Simulation summary

C1 Ge1 Ta1 Zr1 (space group P6̄m2, hexagonal) by TM => energy of formation -0.78 eV per atom
Cu2 Mg1 Se1 Si1 Te3 (space group Cm, monoclinic) by HSE06 hybrid DFT => volume 26.5 Å³ per atom
Sn3SiO8 (space group Cmmm) by HISS+SOC => calculated smallest direct gap 4.804 eV
Ca4SrO5 (space group I4/m) by PET-MAD-S 1.6 (machine-learned potential) (remark: without LO-TO splitting) => top optical phonon 410 cm⁻¹
Hg1 Pb1 S4 Sn1 Zn1 (space group Pmm2, orthorhombic) by HSE06 hybrid DFT => calculated band gap 0.28 eV
Cu3 Ir4 (space group R3, rhombohedral) by optB86b-vdW => volume 13.4 Å³ per atom
Ru1 V2 (space group P3̄m1, trigonal) by MS-B86bl (remark: doubtful: it includes the strain energy of another functional's geometry) => energy of formation -0.37 eV per atom
ordered Sn₀.₅Ge₁.₅C (space group Cm, monoclinic) by SevenNet-0 (machine-learned potential) (remark: doubtful: it relaxed to a cell whose proportions differ from the given one's by over 8%; without LO-TO splitting) => top optical phonon 1070 cm⁻¹